DFT results

compound & space group & case & theory & remark & result \\
\hline
cubic BaFeO3 & Pm-3m & at 3 GPa & rSCAN & - & density of states within about 0.2 eV of the Fermi energy 0.143 states/eV per atom; spin polarisation of the electronic states near the Fermi level 49.96 %; largest local magnetic moment (spin contribution) 3.414 μ_B \\
Ti6TaAlC4 & P-6m2 & - & PET-MAD-S 1.6 (machine-learned potential) & - & shear modulus (VRH average) 84.09 GPa; polycrystalline Young's modulus (Hill) 215.9 GPa; stiffness matrix element C11 307.6 GPa; stiffness matrix element C12 115.1 GPa; stiffness matrix element C13 84.79 GPa; stiffness matrix element C33 312.6 GPa \\
calcium mercury cadmium sulfide CaHg$_2$Cd$_2$S$_5$ & Imm2, #44 & - & PET-OMAD-S (machine-learned potential) & - & V/N 26.0 A^3/atom \\
CoPdGe$_2$Si$_2$ & R-3m, #166 & - & PBEsol & without LO-TO splitting & highest phonon wavenumber at q = 0 (without LO–TO splitting) 316 cm⁻¹ \\
intermetallic Ta$_2$Ti & I4/mmm, #139 & - & PET-OMAD-S (machine-learned potential) & - & compression modulus 146 GPa \\
LiMn3S4F2 & P-3m1 & -2% uniaxial strain along [11-20] & rVV10 & - & density of states within about 0.2 eV of the Fermi energy 0.372 states/eV per atom; spin polarisation of the electronic states near the Fermi level 65.76 %; largest local magnetic moment (spin contribution) 3.979 μ_B; total energy per atom referenced to zero strain 1.373 meV atom⁻¹; axial stress under uniaxial loading (tensile positive) -1.497 GPa \\
tantalum vanadium nitride Ta$_2$V$_3$N$_5$ & P-6m2, #187 & - & r2SCAN+D3(BJ)-ATM & - & V/N 9.4 A^3/atom \\
BaCaIrAgN & Imma, #74 & (001) biaxial strain, ε = +1% & PET-OMat-S (machine-learned potential) & without LO-TO splitting & highest phonon wavenumber at q = 0 (without LO–TO splitting) 763 cm⁻¹ \\